First-principles data

compound  symmetry  system  theory  remark  result
TiHfC₂  R-3m, No. 166  -  DFT (r2SCAN)  -  minimum optical phonon frequency ω_min at the Γ point (imaginary modes negative) 194.3 cm-1; basal-plane resistivity due to electron-phonon scattering at 300 K 14.37 μΩ-cm; phonon contribution to the c-axis resistivity at 300 K 13.11 μΩ-cm; e-ph coupling constant 0.216; electron mean free path at 300 K 20.46 nm
CsVOBr4  C2  -  mBEEF  -  mean atomic volume 34.2 Å³ per atom
IrRhAgGa  F-43m, No. 216  cell parameters taken from IrRhZnGa  PET-OMAD-S (machine-learned potential)  -  minimum optical phonon frequency ω_min at the Γ point (imaginary modes negative) 164.8 cm-1
GaAl₇As₈  P3m1, No. 156  -  DFT (r2SCAN)  -  mass density 3.893 g/cm^3; avg. NN distance r_NN 2.456 Å; lattice parameter a 4.005 Å; cell length c 26.35 Å; As-site bond length averaged over the 4 nearest neighbours 2.458 Å
RbKNaP  P6₃mc, No. 186  -  DFT (PBEsol)  -  direction-averaged hole mass m_h (harmonic mean) 1.003 m₀; G_Hill 10.11 GPa; Hill Young's modulus E_H 25.31 GPa; elastic stiffness c11 35.01 GPa; elastic stiffness c12 12.46 GPa
HfGa₇  Fm-3m, No. 225  -  hybrid DFT (HSE06)  -  ΔH_f -0.12 eV atom⁻¹
AgAuN₄Te₂  P-1, No. 2  -0.75% [010] uniaxial strain  rVV10  -  minimum optical phonon frequency ω_min at the Γ point (imaginary modes negative) 38.92 cm-1
Fe₃GaSi₂  P6/mmm, No. 191  -0.8% equibiaxial strain in (0001)  TM  -  density of states within about 0.4 eV of the Fermi energy 0.425 states/eV per atom; largest local magnetic moment (spin contribution) 1.631 μB
HfVF₆  Fm-3m, No. 225  -  DFT (LDA)  -  ΔH_f -3.48 eV atom⁻¹
Zr2HfC2N  P-3m1  -  vdW-DF-cx  doubtful: it includes the strain energy of another functional's geometry  ΔH_f -1.48 eV atom⁻¹
Pd3Rh  Pm-3m  on the lattice of Pd3Ag  DFT (PBEsol)  -  minimum optical phonon frequency ω_min at the Γ point (imaginary modes negative) 147.9 cm-1; e-ph coupling constant 0.377; electron mean free path at 300 K 5.646 nm
CdZn₄Se₂Te₃  R3m, No. 160  -  PET-MAD-S 1.6+D3(BJ) (machine-learned potential)  -  mean atomic volume 26.9 Å³ per atom
Sr₂Au₃Ge  R-3m, No. 166  +0.75% equibiaxial strain in (0001)  DFT (r2SCAN)  -  density of states within about 0.2 eV of the Fermi energy 0.383 states/eV per atom; E_strain 1.039 meV atom⁻¹; mean biaxial stress (tension positive) 0.875 GPa
Ca₂Mg₂AsS₂Cl  Imm2, No. 44  cell parameters taken from Ca₂Mg₂AsSe₂Cl  DFT (PBEsol)  without LO-TO splitting  highest phonon wavenumber at q = 0 (without LO–TO splitting) 275 cm-1
Ba2ScSbO6  Fm-3m  +1.5% biaxial strain in the (001) plane  N12  -  minimum optical phonon frequency ω_min at the Γ point (imaginary modes negative) 95.43 cm-1; mean high-frequency relative permittivity 4.407; static refractive index n(0) averaged over directions 2.099; birefringence n_∥ − n_⊥ relative to the optic axis 0.006
monoclinic InNbO₄  -  -  DFT (r2SCAN)  -  G_Hill 68.47 GPa; Hill Young's modulus E_H 182.5 GPa; polycrystalline Poisson's ratio ν (Hill average) 0.333; v_L (polycrystal) 6.641 km s⁻¹; transverse acoustic velocity v_T in polycrystalline form 3.323 km s⁻¹
KLiWO₄  I-4, No. 82  -  DFT (LDA)  doubtful: it relaxed to a cell whose proportions differ from the given one's by over 8%; without LO-TO splitting  highest phonon wavenumber at q = 0 (without LO–TO splitting) 952 cm-1
Al5N4P  Imm2  -  DFT (PBEsol)  -  density of states within about 0.4 eV of the Fermi energy 0.076 states/eV per atom
Rb₂NaInCl₆  Fm-3m, No. 225  -  DFT (PBEsol)  -  mean atomic volume 27.9 Å³ per atom
HfCrSi2C4  P3m1  -  MACE-MPA-0 (machine-learned potential)  doubtful: the cell is unstable against strain in DFT  elastic stiffness c44 4.71 GPa; polycrystalline Poisson's ratio ν (Hill average) 0.404
BaFeSeO₆  P312, No. 149  -  r²SCAN+rVV10  -  mean atomic volume 13.3 Å³ per atom
NbCuZn₂  P4/mmm, No. 123  -  vdW-DF-C09  -  mean atomic volume 13.9 Å³ per atom
La2S2Se  Immm  -  DFT (PBEsol)  -  computed direct gap E_g,dir 2.124 eV
SrZrF₆  Fm-3m, No. 225  -  DFT (r2SCAN)  -  mean atomic volume 21.8 Å³ per atom